| compound | case | functional | remark | mean energy of the Ta d level in the conduction band relative to the VBM [eV] | E_bottom(Ta d level in CB) − EV [eV] | maximum energy of the Ta d band within the conduction band (VBM = 0) [eV] | proportion of states occupied in the conduction-band Ta d level [%] | weight on the Ta site of the Ta d level in the CB [%] |
|---|---|---|---|---|---|---|---|---|
| cubic SrTiO3 (Pm-3m) with Ta on 12.5% of the Ti sites (2.1×10²¹ cm⁻³) | periodic array of neutral dopants, at the undoped r2SCAN lattice, no spin-orbit coupling | r²SCAN | not checked against measurements; forms that distort the whole host were lower | 5.38 | 5.00 | 5.76 | 0.0 | 57 |